Simulation summary

r²SCAN-D4//ωB97X-D3(BJ) predicts that the reaction of MoI$_4$ with HCl to form MoClI$_3$ and HI in the gas phase (remark: the same calculation in ωB97M-V missed its lab check on transition metals' reaction enthalpies) has a ΔH$_r$(T = 298 K) of 6.0 kJ/mol.
PW6B95-D3(BJ)//ωB97X-D3(BJ) predicts that the homogeneous gas reaction in which RuCl2(CO)2 oxidatively adds CH3OH to afford RuH(CH3O)Cl2(CO)2 (remark: the same calculation in ωB97M-V missed its lab check on transition metals' reaction enthalpies) has a ΔH$_r$(T = 298 K) of 97.9 kJ/mol.
ωB97M-V//ωB97X-D3(BJ) gives the gas-phase Rh(hfac)(CO) + HI oxidative addition yielding RhH(hfac)I(CO) (hfac: hexafluoroacetylacetonate) (remark: this method missed its lab check on transition metals' reaction enthalpies) a ΔH$_r$(T = 298 K) of -144.2 kJ/mol, a Gibbs free energy of the products relative to the reactants at 100 °C and 1 bar of -88.2 kJ/mol, a Gibbs free energy of the products relative to the reactants at 200 °C and 1 bar of -72.6 kJ/mol, a Gibbs free energy of the products relative to the reactants at 300 °C and 1 bar of -57.1 kJ/mol and a Gibbs free energy of the products relative to the reactants at 400 °C and 1 bar of -41.6 kJ/mol.
ωB97M-V//ωB97X-D3(BJ) predicts that the gas-phase insertion NbH3Cp2 + SiCl2 → NbH2(SiHCl2)Cp2 (remark: this method missed its lab check on transition metals' reaction enthalpies) has a ΔH$_r$(T = 298 K) of -217.4 kJ/mol, a Gibbs free energy of the products relative to the reactants at 100 °C and 1 bar of -148.9 kJ/mol, a Gibbs free energy of the products relative to the reactants at 200 °C and 1 bar of -130.1 kJ/mol, a Gibbs free energy of the products relative to the reactants at 300 °C and 1 bar of -111.4 kJ/mol and a Gibbs free energy of the products relative to the reactants at 400 °C and 1 bar of -92.9 kJ/mol.
ωB97M-V//ωB97X-D3(BJ) predicts that the gas-phase silylation reaction MoBr$_4$ + SiH$_2$Cl$_2$ → Mo(SiHCl$_2$)Br$_3$ + HBr (remark: not checked against measurements) has a ΔH$_r$(T = 298 K) of 78.5 kJ/mol, a Gibbs free energy of the products relative to the reactants at 100 °C and 1 bar of 81.3 kJ/mol, a Gibbs free energy of the products relative to the reactants at 200 °C and 1 bar of 82.6 kJ/mol, a Gibbs free energy of the products relative to the reactants at 300 °C and 1 bar of 83.7 kJ/mol and a Gibbs free energy of the products relative to the reactants at 400 °C and 1 bar of 84.9 kJ/mol.
ωB97M-V//ωB97X-D3(BJ) predicts that the gas-phase silylation MoH2Cp2 + SiHCl3 → MoH(SiCl3)Cp2 + H2 (remark: not checked against measurements) has a ΔH$_r$(T = 298 K) of -77.2 kJ/mol, a Gibbs free energy of the products relative to the reactants at 100 °C and 1 bar of -55.2 kJ/mol, a Gibbs free energy of the products relative to the reactants at 200 °C and 1 bar of -49.3 kJ/mol, a Gibbs free energy of the products relative to the reactants at 300 °C and 1 bar of -43.6 kJ/mol and a Gibbs free energy of the products relative to the reactants at 400 °C and 1 bar of -38.1 kJ/mol.
PBE0-D3(BJ)//ωB97X-D3(BJ) predicts that the gas-phase ligand exchange Cu(iPr-amd) + TiCl4 → CuCl + Ti(iPr-amd)Cl3 (iPr-amd: N,N'-diisopropylacetamidinate) (remark: not checked against measurements) has a ΔH$_r$(T = 298 K) of -77.7 kJ/mol.
PW6B95-D3(BJ)//ωB97X-D3(BJ) gives the reaction of Ti(OH)I$_3$ with H$_2$O to form Ti(OH)$_2$I$_2$ and HI in the gas phase (remark: the same calculation in ωB97M-V missed its lab check on transition metals' reaction enthalpies; a structure keeps a stray imaginary mode) a ΔH$_r$(T = 298 K) of 9.6 kJ/mol.